Simulation summary

aqueous-phase [Bi(C3H4N2)(H2O)7]3+, dodecahedral, singlet, ligand bound by 1 ring N, protonated at ring N; ligand, in any protonation state: imidazole by ωB97M-V/SMD//B3LYP-D4 with no outer waters → energy of the highest occupied molecular orbital -9.560 eV, LUMO energy (may be a diffuse state) 0.361 eV, solvation free energy (continuum model) -1690.5 kJ mol⁻¹, electric dipole moment μ (centre-of-mass origin) 7.49 D
SnS-structured monolayer GeS, +2% equibiaxial strain, relaxation seeded with a polar structure by r2SCAN+rVV10 (remark: not checked against measurements) → shortest germanium–sulfur distance for 5-coordinate germanium 2.40 Å, longest Ge–S bond length (5-fold coordinated Ge) 3.59 Å
tetragonal (P42/nmc) Hf0.5Zr0.5O2 with Be on 6.25% of the cation sites and compensating vacancies on 3.12% of the O sites, stress-free, one quasi-random Hf15Zr15Be2O62 cell by r2SCAN+rVV10 → CN_eff(O) 3.1, mean bond distance of O to its bonded neighbours 2.085 Å
isolated slab with 6 metal-atom layers built from bulk P42/nmc ZrO2 in the (110) orientation, both surfaces with 2 × (2 F in place of one O) per 26 Å² cell each, indexed to a 3.6 Å × 3.6 Å × 5.2 Å cell by one-shot HSE06 on r2SCAN+rVV10 orbitals and geometries (remark: not checked against measurements; it may have no barrier to the lower form; only metastable; the k-mesh can miss a band edge) → surface ionization potential on the side where the vacuum level lies higher 8.82 eV, E_vac − E_VBM at the surface with the lower E_vac 8.70 eV, electron affinity of the surface with the higher vacuum level 2.95 eV, electron affinity of the surface with the lower vacuum level 2.83 eV, theoretical band-gap energy (counting any surface states) 5.87 eV
gaseous BiF4⁻, singlet, anion of: bismuth tetrafluoride by ωB97X-D3(BJ) → min. Bi-F distance (centre to ligand) 2.025 Å, longest Bi–F distance from the central atom to a ligand 2.162 Å, θ_min(F–Bi–F) 89 deg, largest ∠F–Bi–F 179 deg
transformation of the [GaF2(OH)(H2O)3] octahedron into the [GaF2(OH)(H2O)2] trigonal bipyramid in water (spin multiplicity 1 for both), reaction balanced with liquid water by ωB97M-V/SMD//B3LYP-D4 with no outer waters (remark: not checked against measurements) → standard free energy change ΔG° at 25 °C -8.5 kJ mol⁻¹
Pt (111), bare, bis(cyclopentadienyl)dimethylhafnium adsorbed, 1.07 nm² surface unit cell by transition-state theory on optB88-vdW//r2SCAN+rVV10 (remark: not checked against measurements; a lower, reacted state exists; its electronic state is in doubt) → activation energy for molecular desorption from the Arrhenius equation at 250 °C 1.57 eV, log10 of the rate coefficient for molecular desorption in s⁻¹ at 150 °C 1.1, log10 of the rate coefficient for molecular desorption in s⁻¹ at 250 °C 4.6, log10 of the rate coefficient for molecular desorption in s⁻¹ at 350 °C 7.0, log10 of the rate coefficient for molecular desorption in s⁻¹ at 450 °C 8.8
an intermediate of the gas-phase ligand exchange TiCpCl3 + BH3 → TiHCpCl2 + BH2Cl, singlet, with both the old and the new bonds by ωB97X-D3(BJ) → d(Ti–Cl) for the bond broken by the reaction 2.40 Å, Mayer bond order of the Ti–Cl bond broken in the reaction 0.66, d(B–H) for the bond broken by the reaction 1.26 Å, Mayer bond order of the B–H bond broken in the reaction 0.58, Ti-H internuclear distance for the bond formed in going from reactants to products 1.87 Å, Ti-H Mayer bond order (bond formed by the reaction) 0.36
single Cu atom adsorbed on Rh(111) at a biaxial strain of −3% by RPBE (remark: the same calculation in r2SCAN+rVV10 missed its lab check on metal adatoms) → energy change on adsorbing an isolated atom on the surface (negative if bound) -2.560 eV
ZrCp(NMe2)3 adsorbed on dried amorphous SiO2, with strained, exposed Si and 1.4 free OH per nm², coverage 0.69 per nm², reacted: split into ZrC9H17N2 (on O) and C2H6N (on Si), 1 Zr-N bond opened by ωB97M-V//r2SCAN+rVV10 (remark: the same calculation in r2SCAN+rVV10 missed its lab check; one small patch, and a learned potential made the glass; the surface is metastable, as it has a lower form; other products may be lower) → reactive adsorption energy from the gas (negative if exothermic) -4.02 eV
gas-phase ion-pair formation e⁻ + Si(tBu)Cl3 → SiCl3⁻ + tBu⁺ + e⁻ by B2GP-PLYP-D3(BJ)//ωB97X-D3(BJ) (remark: not checked against measurements) → minimum energy thermochemically required for the reaction at 0 K 7.50 eV
gas-phase dissociative electron attachment e⁻ + WCp2H2 → WCpH2 + Cp⁻ by r2SCAN-D4//ωB97X-D3(BJ) (remark: not checked against measurements; a ground state's spin is unsure) → minimum energy thermochemically required for the reaction at 0 K 3.62 eV
surface reaction CH3NC(CH3)NC_ads → CH3CNCH3_ads + CN_ads over Cu(111) by RPBE//rev-vdW-DF2 (remark: not checked against measurements) → surface reaction energy ΔE, each adsorbate in its own cell 0.35 eV
InGaZnO4 (P2/m), vacancy of In, Ga and Zn ordered in rows, charge -2, spin 1/2, on the In site with 6 O at a mean 2.19 Å, about Cs symmetry, nucleus: Ga with 5 O at 1.87 to 2.17 Å, 4.8 Å from the atom with the most spin, mean of 2 alike by DD-PBE0 on HSE06 geometries → C_Q(⁶⁹Ga) 8.55 MHz, Voronoi spin population of the atom 0.000 electrons
β-Si3N4, defect pair of a vacancy on the N sublattice and Ti replacing Si, charge -3, spin 1, on the N site with 3 Si at a mean 1.74 Å, about Cs symmetry, nucleus: Si with 3 N at 1.79 to 1.84 Å and 1 Ti at 2.48 Å, 2.48 Å from the atom with the most spin, mean of 2 alike by DD-PBE0 on HSE06 geometries (remark: the ground state is unsure; the isotropic part lacks core polarization) → isotropic hyperfine interaction with the ²⁹Si nucleus 63.6 MHz, axial component b of the ²⁹Si hyperfine tensor (A∥ = a + 2b) -2.41 MHz
diffusion of the Co vacancy along the coincidence interface of Si-terminated CoSi2(111) with β-Si3N4(0001), near-coincidence 4:1 cell, rotated through 0°, Si3N4 layer under -1.2% and -1.2% in-plane strain by DFT-r2SCAN (remark: this method missed its lab check; an idealized interface) → segregation energy relative to the same defect in bulk CoSi2 (negative = favourable) -0.85 eV
bixbyite In2O3 (No. 206), defect pair of an O interstitial and Si replacing In, charge +2, spin 1/2, on the In site with 6 O at a mean 2.19 Å, about C1 symmetry, nucleus: In with 6 O at 2.10 to 2.31 Å, 3.22 Å from the atom with the most spin by DD-PBE0 on HSE06 geometries (remark: the isotropic part lacks core polarization) → Fermi contact hyperfine parameter a of ¹¹⁵In -28.5 MHz, ¹¹⁵In dipolar hyperfine coupling T (A∥ = A_iso + 2T) 2.19 MHz
gaseous PdCpF, name: (cyclopentadienyl)fluoropalladium by ωB97M-V//ωB97X-D3(BJ) (remark: a ground state's spin is unsure) → lowest-energy spin multiplicity 3
Ge(100)-(2×1), with one H on each dimer atom, etch step (*Ge)2(*GeH)GeH + CF2(g) → (*Ge)(*GeH)GeH-CF2-*Ge (CF2 inserting into the Ge-Ge back bond), 1.28 nm² cell by HSE06-D3(BJ)//r2SCAN+rVV10 with a ωB97M-V cluster correction (remark: not checked against measurements) → energy of adsorption before reaction (negative = favourable) -0.19 eV, product energy relative to the separated reactants -1.30 eV
RuAl (CsCl-type) Σ7(321)[-111] STGB with Ru substituted for Al, solute coverage of 1.0 nm⁻² by DFT-r2SCAN (remark: not checked against measurements) → E_seg (best site, relative to the matching site in bulk RuAl, negative if bound) -0.30 eV
(10-14) CoCl2 surface, reaction Co* + 2 Cl* + 2 CH3CN(g) → Co vacancy + CoCl2(CH3CN)2(g) at a top Co atom (originally bonded to 5 Cl), surface unit cell of 1.49 nm² by r2SCAN+rVV10 (remark: not checked against measurements) → total reaction energy per atom removed 0.88 eV
an O vacancy near the interface of amorphous Al2O3 on amorphous In3GaZn2O8, 0.4 Å into the amorphous Al2O3 from interface 1 by DFT-r2SCAN (remark: one site in one model; shallow levels aren't counted; a lower structure may be missing) → thermodynamically stable charge state for all Fermi levels in the gap of amorphous In3GaZn2O8 2 e
gas-phase reaction SiCl3OCH(CH3)2 → CH3CHCH2 + SiCl3OH by transition-state theory on CCSD(T)//PBE0-D3(BJ) with Lindemann falloff (remark: the same calculation in ωB97M-V missed its lab check on main-group rates) → log10(k/s⁻¹) at 300 °C and 100 Pa N2 -7.3
O monovacancy near the interface of SnO(001) capped with amorphous Al2O3, 1.1 Å into the amorphous Al2O3 from interface 1, total charge +1, reaction: H in the O vacancy → the vacancy + H on a nearby anion by HSE06+D3(BJ) (remark: one path at one site in one model; not checked against measurements) → forward energy barrier 2.06 eV, E_a,rev 1.58 eV, reaction energy ΔE_r (E_FS − E_IS) 0.48 eV